{"formula": "trigonal ScPbCsI6", "sg": "P312, no. 149", "xc": "r2SCAN+rVV10", "5p orbital population per Cs atom (occupied states)": 6.0, "mean energy of the filled cesium 5p states measured from the valence band edge [eV]": -7.42, "6s orbital population per Pb atom (occupied states)": 2.0, "mean energy of the filled lead 6s states measured from the valence band edge [eV]": -6.61, "6p orbital population per Pb atom (occupied states)": 1.6, "3d orbital population per Sc atom (occupied states)": 1.6}